Calculated properties

According to DFT-r2SCAN, a neutral Ca-on-Pd antisite in CaPd4Au8 (C2/m) (26-atom cell) has a N(E) within ~0.4 eV of E_F of 0.348 states/eV per atom.

According to r2SCANh, a neutral native F interstitial (F_i) in triclinic Ag3SbF12 (P-1, triclinic) (32 atoms/cell) has a net μ_spin per cell of 1 μ_B and a maximum site-projected spin moment of 0.769 μ_B.

At the DFT-PBEsol level, a (100)-oriented tetragonal RuNbO4 surface (P-42_1m, tetragonal) (slab thickness = 7.2 Å) shows a specific surface energy of 1.56 J m⁻².

At the DFT-r2SCAN level, the (11-20) surface of Eu2PBr (R-3m) (8.4 Å film) (remark: doubtful) shows an electron work function of 2.53 eV.

According to PET-OMat-S (machine-learned potential), orthorhombic ZrRuCoAl (Imm2, orthorhombic) has a G_Hill of 86.98 GPa, a VRH Young's modulus of 224.4 GPa, a Poisson's ratio (Hill) of 0.290, a longitudinal acoustic velocity (polycrystalline average) of 6.125 km s⁻¹, an isotropic aggregate V_S of 3.332 km s⁻¹ and a Debye temperature derived from elastic moduli of 451.3 K.

At the DFT-r2SCAN level, a (110)-oriented tetragonal TaNb4CN4 surface (I4mm, tetragonal) (slab thickness = 4.4 Å) shows a theoretical VBM–CBM gap of 0.00 eV.

At the MS-B86bl level, tetragonal Sr2MgAu4Si3 (P-4m2, tetragonal) shows a N(E) within ~0.4 eV of E_F of 0.372 states/eV per atom.

According to DFT-HSE06, a neutral Y-on-Pd antisite defect (YPd) in hexagonal Y3Pd3Ag2 (P6_3/mcm, hexagonal) (32 atoms/cell) has a N(E) within ~0.4 eV of E_F of 0.513 states/eV per atom.

According to DFT-r2SCAN, the (11-20) surface of HfTiAsP (P-3m1) (9.0 Å film) has a specific surface energy of 1.74 J m⁻².

According to DFT-PBEsol, Zr2NbCN2 (P-3m1) has a lowest zone-centre optic mode frequency (negative when imaginary) of 142.6 cm-1.

At the rVV10 level, an atomically thin sheet of trigonal InGeTe3 (P-31m, trigonal) (N = 2 layers) shows a conduction band minimum below the vacuum level of 4.92 eV.

According to DFT-r2SCAN, Pb on the Cd site (PbCd) in chalcopyrite cadmium germanium arsenide (sublattice concentration 1/8) has a theoretical E_LUMO − E_HOMO of 0.000 eV.

According to BLYP+D3, a neutral missing P atom (VP) (site 2 of 6) in monoclinic In8P6AsSb (Pm, monoclinic) (32-site supercell, all Δμ = 0 relative to the elemental phases) (remark: doubtful: it includes the strain energy of another functional's geometry) has a defect formation energy of 1.65 eV.

At the LC-ωPBE level, V substituting for Ag in delafossite AgInO2 (R-3m) (1 in 13) shows a net μ_spin per cell of 2 μ_B and a maximum site-projected spin moment of 1.888 μ_B.

At the DFT-r2SCAN level, C on the O site (CO) in rhombohedral Ti6NO (R-3, rhombohedral) (sublattice concentration 1/4) shows a substitutional energy of 4.09 eV.

At the DFT-HSE06 level, monoclinic Ba3SrN2FBr (Pm, monoclinic) shows a mixing enthalpy with respect to R-3m Ba4N2FBr and R-3m Sr4N2FBr of 8.515 meV/atom.

At the PBEsol+DMFT level, monoclinic Co2Cu3 (C2/m, monoclinic) shows a theoretical VBM–CBM gap of 0.00 eV.

At the evGW0@r2SCAN level, rhombohedral Na2HfI6 (R-3, rhombohedral) shows a theoretical minimum direct band gap of 4.404 eV.

At the DFT-HSE06 level, a neutral missing Ni atom (VNi) (site 1 of 2) in tetragonal CoPdNi2 (I-4m2, tetragonal) (32 atoms/cell) (remark: doubtful: the cells may be in different spin or electronic states, so their differences needn't come from the stated change) shows a N(E) within ~0.4 eV of E_F of 0.309 states/eV per atom, a spin polarisation in the vicinity of the Fermi level of -41.43 %, a net μ_spin per cell of 32.7 μ_B and a maximum site-projected spin moment of 2.321 μ_B.

At the SevenNet-0 (machine-learned potential) level, a (100)-oriented tetragonal ScFeC2 surface (P4/nmm, tetragonal) (slab thickness = 8.3 Å) shows a specific surface energy of 1.77 J m⁻².

At the DFT-r2SCAN level, Pb on the In site (PbIn) (next to 4 P) in monoclinic In2Ga2P3As (Cm, monoclinic) (sublattice concentration 1/8) shows a substitutional energy of 1.72 eV.

According to DFT-r2SCAN, a (001)-oriented orthorhombic NbCoGe surface (Pnma, orthorhombic) (slab thickness = 14.2 Å) has an electron work function of 4.02 eV.

According to DFT-HSE06, a (100)-oriented monoclinic VIr8Ni2 surface (C2/m, monoclinic) (slab thickness = 13.0 Å) (remark: doubtful: it includes the strain energy of another functional's geometry) has a specific surface energy of 2.77 J m⁻².

As measured, bulk Co2Si (Pnma) has a band gap of 0 eV (metallic, no gap). According to DFT-HSE06, the (110) surface of Co2Si (Pnma) (5.8 Å film) has a theoretical VBM–CBM gap of 0.00 eV.